| Compound | Symmetry | Method | Result |
|---|---|---|---|
| C32H32N2O2 | P-1 | r2SCAN+rVV10 | carbon 2p occupation number per atom 2.8; DOS-weighted average of E − E_VBM over occupied C 2p states -5.43 eV; hydrogen 1s occupation number per atom 0.7; DOS-weighted average of E − E_VBM over occupied H 1s states -5.91 eV; oxygen 2p occupation number per atom 4.2; DOS-weighted average of E − E_VBM over occupied O 2p states -5.32 eV |
| W3Te2Se2S2 | P3m1 | r2SCAN+rVV10 | selenium 4p occupation number per atom 4.2; DOS-weighted average of E − E_VBM over occupied Se 4p states -4.02 eV; sulfur 3p occupation number per atom 4.3; DOS-weighted average of E − E_VBM over occupied S 3p states -4.74 eV |
| C20H14F2O3 | P-1 | r2SCAN+rVV10 | fluorine 2p occupation number per atom 5.3; DOS-weighted average of E − E_VBM over occupied F 2p states -5.96 eV |
| YbMnF7 | P21 | r2SCAN+U | ytterbium 5d occupation number per atom 0.9; DOS-weighted average of E − E_VBM over occupied Yb 5d states -3.61 eV; ytterbium 4f occupation number per atom 13; DOS-weighted average of E − E_VBM over occupied Yb 4f states -1.09 eV; manganese 3d occupation number per atom 4.5; DOS-weighted average of E − E_VBM over occupied Mn 3d states -4.55 eV |
| TlCaMnBr5 | C2/c | r2SCAN+U+rVV10 | thallium 6s occupation number per atom 2.0; DOS-weighted average of E − E_VBM over occupied Tl 6s states -3.15 eV; thallium 6p occupation number per atom 0.8; manganese 3d occupation number per atom 5.2; DOS-weighted average of E − E_VBM over occupied Mn 3d states -2.87 eV; bromine 4p occupation number per atom 5.6 |
| Ca2Pd4GaSi3 | P-4m2 | r²SCAN | palladium 4d occupation number per atom 9.3; EF-referenced center of mass of the occupied Pd 4d partial DOS -3.97 eV; gallium 4s occupation number per atom 1.3; EF-referenced center of mass of the occupied Ga 4s partial DOS -6.66 eV; gallium 4p occupation number per atom 2.3; EF-referenced center of mass of the occupied Ga 4p partial DOS -3.28 eV |
| KAgCO3 | Ibca | r²SCAN | potassium 3p occupation number per atom 6.0; DOS-weighted average of E − E_VBM over occupied K 3p states -12.17 eV; silver 4d occupation number per atom 9.8; DOS-weighted average of E − E_VBM over occupied Ag 4d states -3.07 eV; carbon 2p occupation number per atom 1.4; DOS-weighted average of E − E_VBM over occupied C 2p states -6.52 eV |
| YTa4C4 | I4/m | r²SCAN | yttrium 4d occupation number per atom 2.2; tantalum 5d occupation number per atom 3.7; carbon 2p occupation number per atom 3.3; EF-referenced center of mass of the occupied C 2p partial DOS -4.69 eV |
| Ba8W3Re2O24 | R-3m | r²SCAN | oxygen 2p occupation number per atom 4.9; EF-referenced center of mass of the occupied O 2p partial DOS -3.77 eV |
| Ba3Sn4Bi | I4/mcm | r²SCAN | barium 5p occupation number per atom 6.0; EF-referenced center of mass of the occupied Ba 5p partial DOS -13.64 eV; tin 5s occupation number per atom 1.6; EF-referenced center of mass of the occupied Sn 5s partial DOS -6.87 eV; tin 5p occupation number per atom 3.0; bismuth 6s occupation number per atom 1.8 |
| MoPt2Au | P4/mmm | r²SCAN | molybdenum 4d occupation number per atom 5.1; EF-referenced center of mass of the occupied Mo 4d partial DOS -3.16 eV; platinum 5d occupation number per atom 8.9; EF-referenced center of mass of the occupied Pt 5d partial DOS -3.74 eV; gold 5d occupation number per atom 9.7; EF-referenced center of mass of the occupied Au 5d partial DOS -4.21 eV |
| Fe5Sn | C2/m | r²SCAN | iron 3d occupation number per atom 6.8; EF-referenced center of mass of the occupied Fe 3d partial DOS -2.51 eV; tin 5s occupation number per atom 1.4; EF-referenced center of mass of the occupied Sn 5s partial DOS -8.93 eV; tin 5p occupation number per atom 3.3; EF-referenced center of mass of the occupied Sn 5p partial DOS -4.36 eV |
| NiInGa2 | Cmcm | r²SCAN | gallium 4s occupation number per atom 1.1; EF-referenced center of mass of the occupied Ga 4s partial DOS -6.36 eV; gallium 4p occupation number per atom 2.2; EF-referenced center of mass of the occupied Ga 4p partial DOS -4.03 eV |
| TlGa(SeO4)2 | C2/m | r²SCAN | thallium 6s occupation number per atom 2.0; DOS-weighted average of E − E_VBM over occupied Tl 6s states -1.51 eV; thallium 6p occupation number per atom 0.4; DOS-weighted average of E − E_VBM over occupied Tl 6p states -2.55 eV; gallium 4s occupation number per atom 0.5; DOS-weighted average of E − E_VBM over occupied Ga 4s states -7.38 eV |
| NiSi3 | P21/m | r²SCAN | nickel 3d occupation number per atom 8.8; EF-referenced center of mass of the occupied Ni 3d partial DOS -3.89 eV; silicon 3p occupation number per atom 2.8; EF-referenced center of mass of the occupied Si 3p partial DOS -5.04 eV |
| C7H5Cl2NO | P-1 | r2SCAN+rVV10 | nitrogen 2p occupation number per atom 3.2; DOS-weighted average of E − E_VBM over occupied N 2p states -4.46 eV; chlorine 3p occupation number per atom 5.1; DOS-weighted average of E − E_VBM over occupied Cl 3p states -3.28 eV |
| Ra2YPuO6 | Fm-3m | r2SCAN+U | yttrium 4d occupation number per atom 1.3; DOS-weighted average of E − E_VBM over occupied Y 4d states -2.62 eV; plutonium 6d occupation number per atom 1.7; DOS-weighted average of E − E_VBM over occupied Pu 6d states -3.03 eV; plutonium 5f occupation number per atom 4.6; DOS-weighted average of E − E_VBM over occupied Pu 5f states -1.55 eV |
| HfTaFe2 | P4/mmm | r²SCAN | hafnium 5d occupation number per atom 3.2; EF-referenced center of mass of the occupied Hf 5d partial DOS -2.68 eV; tantalum 5d occupation number per atom 4.0; EF-referenced center of mass of the occupied Ta 5d partial DOS -2.69 eV; iron 3d occupation number per atom 6.9; EF-referenced center of mass of the occupied Fe 3d partial DOS -2.01 eV |
| Sr2Au3Ga4Al | P-4m2 | r²SCAN | aluminum 3p occupation number per atom 2.3; EF-referenced center of mass of the occupied Al 3p partial DOS -3.49 eV |
| La2IrO5 | I4/m | r²SCAN | lanthanum 5d occupation number per atom 1.1; DOS-weighted average of E − E_VBM over occupied La 5d states -3.43 eV; lanthanum 4f occupation number per atom 0.2; DOS-weighted average of E − E_VBM over occupied La 4f states -2.33 eV; iridium 5d occupation number per atom 6.6; DOS-weighted average of E − E_VBM over occupied Ir 5d states -4.18 eV |
| ScZnIn2 | Ama2 | r²SCAN | scandium 3d occupation number per atom 2.1; EF-referenced center of mass of the occupied Sc 3d partial DOS -1.72 eV; zinc 3d occupation number per atom 10; EF-referenced center of mass of the occupied Zn 3d partial DOS -7.48 eV; indium 5s occupation number per atom 1.2; EF-referenced center of mass of the occupied In 5s partial DOS -5.86 eV |
| Rh3Zn2Ga | P-3m1 | r²SCAN | rhodium 4d occupation number per atom 8.6; EF-referenced center of mass of the occupied Rh 4d partial DOS -2.20 eV; zinc 3d occupation number per atom 10; EF-referenced center of mass of the occupied Zn 3d partial DOS -6.89 eV; gallium 4s occupation number per atom 1.2; EF-referenced center of mass of the occupied Ga 4s partial DOS -7.25 eV |
| NaBa3TaS6 | R-3c | r2SCAN+rVV10 | barium 5p occupation number per atom 6.0; DOS-weighted average of E − E_VBM over occupied Ba 5p states -11.86 eV; tantalum 5d occupation number per atom 3.5; sulfur 3p occupation number per atom 5.1; DOS-weighted average of E − E_VBM over occupied S 3p states -1.70 eV |
| Hf2ZrAg | P4/mmm | r²SCAN | hafnium 5d occupation number per atom 3.0; EF-referenced center of mass of the occupied Hf 5d partial DOS -1.59 eV; zirconium 4d occupation number per atom 3.2; EF-referenced center of mass of the occupied Zr 4d partial DOS -1.56 eV; silver 4d occupation number per atom 9.7; EF-referenced center of mass of the occupied Ag 4d partial DOS -5.52 eV |
| Mn2Pt9Ga | P4/mmm | r²SCAN | manganese 3d occupation number per atom 5.5; EF-referenced center of mass of the occupied Mn 3d partial DOS -2.88 eV; platinum 5d occupation number per atom 9.0; EF-referenced center of mass of the occupied Pt 5d partial DOS -3.49 eV; gallium 4s occupation number per atom 1.3; EF-referenced center of mass of the occupied Ga 4s partial DOS -7.05 eV |
| VSbF2 | C2/m | r2SCAN+U+rVV10 | vanadium 3d occupation number per atom 3.4; EF-referenced center of mass of the occupied V 3d partial DOS -1.74 eV; antimony 5s occupation number per atom 1.9; EF-referenced center of mass of the occupied Sb 5s partial DOS -8.83 eV; antimony 5p occupation number per atom 3.1; EF-referenced center of mass of the occupied Sb 5p partial DOS -2.48 eV |
| Ba2Pt4ZnSb3 | P-4m2 | r²SCAN | barium 5p occupation number per atom 6.0; EF-referenced center of mass of the occupied Ba 5p partial DOS -13.47 eV; platinum 5d occupation number per atom 9.2; EF-referenced center of mass of the occupied Pt 5d partial DOS -3.32 eV; zinc 3d occupation number per atom 10; EF-referenced center of mass of the occupied Zn 3d partial DOS -7.40 eV |
| HfNb2Be9 | R-3m | r²SCAN | hafnium 5d occupation number per atom 2.8; EF-referenced center of mass of the occupied Hf 5d partial DOS -1.98 eV; niobium 4d occupation number per atom 4.1; EF-referenced center of mass of the occupied Nb 4d partial DOS -1.52 eV |
| Pd2TiTe3 | P21/m | r2SCAN+rVV10 | palladium 4d occupation number per atom 9.3; EF-referenced center of mass of the occupied Pd 4d partial DOS -3.17 eV; titanium 3d occupation number per atom 2.8; EF-referenced center of mass of the occupied Ti 3d partial DOS -1.78 eV; tellurium 5s occupation number per atom 1.8; EF-referenced center of mass of the occupied Te 5s partial DOS -11.35 eV |
| Ti3MoGa | C2/m | r²SCAN | titanium 3d occupation number per atom 2.9; EF-referenced center of mass of the occupied Ti 3d partial DOS -1.39 eV; molybdenum 4d occupation number per atom 5.6; EF-referenced center of mass of the occupied Mo 4d partial DOS -1.77 eV; gallium 4s occupation number per atom 1.2; EF-referenced center of mass of the occupied Ga 4s partial DOS -6.87 eV |
| thallium(I) orthovanadate | Imm2 | r²SCAN | oxygen 2p occupation number per atom 4.8; DOS-weighted average of E − E_VBM over occupied O 2p states -2.42 eV |
| C4H16Cl4CuN6 | C2/c | r2SCAN+rVV10 | copper 3d occupation number per atom 9.4; DOS-weighted average of E − E_VBM over occupied Cu 3d states -1.95 eV; carbon 2p occupation number per atom 2.5; DOS-weighted average of E − E_VBM over occupied C 2p states -5.51 eV; nitrogen 2p occupation number per atom 3.9; DOS-weighted average of E − E_VBM over occupied N 2p states -5.30 eV |